Simulation summary

Compound, Theory, Remark, Thermodynamic threshold (T = 0 K) [eV]
gas-phase dissociative electron attachment e⁻ + Ru(CO)3(PMe3) → Ru(CO)2(PMe3)⁻ + CO, PBE0-D3(BJ)//ωB97X-D3(BJ), not checked against measurements, 0.97
gas-phase ion-pair formation e⁻ + Ru(EtCp)Et(CO)2 → Ru(EtCp)(CO)2⁻ + C2H5⁺ + e⁻, r²SCAN-D4//ωB97X-D3(BJ), not checked against measurements, 8.49